{"formula": "C hopping along Si⁰-Si²⁺-O at a Si(001)/SiO2 interface, model A (entry 38: Si-Si 2.34 Å, Si-O-Si 143°)", "xc": "HSE", "E_form vs. the atom in crystalline Si [eV]": 1.15, "energy difference for the hop (final minus initial) [eV]": 3.55, "migration barrier [eV]": 3.78}
{"formula": "O hop in model B, entry 9 (Si(001)/SiO2 interface, path Si(0)-Si(+2)-NH with NH replacing O, r(Si-Si) = 2.33 Å, θ(Si-O-Si) = 137°) at ε = +2.0%", "xc": "r2SCAN (VASP, on a learned potential's structure)", "E_form vs. the atom in crystalline Si [eV]": -1.08, "energy difference for the hop (final minus initial) [eV]": 4.20}
{"formula": "Pb hopping along Si⁰-Ge(for Si³⁺)-Se(for O) at a Si(001)/SiO2 interface, model A (entry 1: Si-Si 2.39 Å, Si-O-Si 118°) at +2.5% strain", "xc": "PET-MAD (a learned potential)", "E_form vs. the atom in crystalline Si [eV]": 2.46, "energy difference for the hop (final minus initial) [eV]": -1.33}
{"formula": "lead diffusion via the Si⁰–Si²⁺–O pathway at a rough SiO2/Si(001) interface (entry 7: d(Si–Si) = 2.40 Å, ∠Si–O–Si = 132°)", "xc": "PET-MAD (a learned potential)", "E_form vs. the atom in crystalline Si [eV]": 2.91, "energy difference for the hop (final minus initial) [eV]": -1.28}
{"formula": "Si diffusion at the SiO2/Si(001) interface via the O–Si⁴⁺–O path (model A, hop around site 31, ∠Si–O–Si = 161° and 148°)", "xc": "r2SCAN (CP2K, relaxed)", "E_form vs. the atom in crystalline Si [eV]": 4.53, "energy difference for the hop (final minus initial) [eV]": -0.936}
{"formula": "O hopping along Si³⁺-BH(for O)-Ge(for Si⁴⁺) at a Si(110)/SiO2 interface, model D (across 28: Si-O-Si 158°)", "xc": "PET-MAD (a learned potential)", "E_form vs. the atom in crystalline Si [eV]": -1.42, "energy difference for the hop (final minus initial) [eV]": 1.84}
{"formula": "interfacial As hopping in +5.0%-strained Si(111)/SiO2 (model A, path Si⁰-Si¹⁺-O, entry 34: r(Si-Si) = 2.35 Å, θ(Si-O-Si) = 139°)", "xc": "PET-MAD (a learned potential)", "E_form vs. the atom in crystalline Si [eV]": 1.03, "energy difference for the hop (final minus initial) [eV]": 1.78}
{"formula": "O–Si⁴⁺–O migration pathway for Sb around site 53 of amorphous SiO2 sample A (Si–O–Si angles of 132° and 145°)", "xc": "HSE", "E_form vs. the atom in crystalline Si [eV]": 1.93, "energy difference for the hop (final minus initial) [eV]": 0.839, "migration barrier [eV]": 1.27}
{"formula": "Si hopping along C(for Si²⁺)-O-Ge(for Si³⁺) at a Si(111)/SiO2 interface, model A (across 12: Si-O-Si 135°)", "xc": "PET-MAD (a learned potential, repeats: 2x2x1)", "E_form vs. the atom in crystalline Si [eV]": 0.858, "migration barrier [eV]": 2.46}
{"formula": "S hopping along Si²⁺-O-Si⁴⁺ at a Si(001)/SiO2 interface, model A (across 15: Si-O-Si 142°)", "xc": "PET-MAD (a learned potential)", "E_form vs. the atom in crystalline Si [eV]": 1.71, "energy difference for the hop (final minus initial) [eV]": 0.422}
{"formula": "Na hopping along O-Sb(for Si⁴⁺)-CH2(for O) in amorphous SiO2, model D (around 16: Si-O-Si 115° and 123°)", "xc": "PET-MAD (a learned potential)", "E_form vs. the atom in crystalline Si [eV]": -3.74, "energy difference for the hop (final minus initial) [eV]": 0.879}
{"formula": "Ge diffusion along Si³⁺-O-Ge (Ge replacing Si⁴⁺) at the Si(110)/SiO2 interface (model A, across 1, Si-O-Si angle 125°) under -1.0% strain", "xc": "PET-MAD (a learned potential)", "E_form vs. the atom in crystalline Si [eV]": 3.82, "energy difference for the hop (final minus initial) [eV]": 1.19}